At the PBE+D3(BJ) level, MgGeAsP in I212121 (remark: doubtful: it includes the strain energy of another functional's geometry) shows an energy relative to the composition-weighted average of MgGeP₂ and MgGeAs₂ in their I4̄2d forms of 4.292 meV/atom.